| Crystal | Symmetry | Case | Theory | Work function Φ [eV] | experiment |
|---|---|---|---|---|---|
| C49 TiSi2 (0 0 1) surface | Cmcm, #63 | t_film = 3.5 Å | LDA | 4.54 | TiSi2 (Fddd): work function 4 eV (approximate mid-value of reported values) |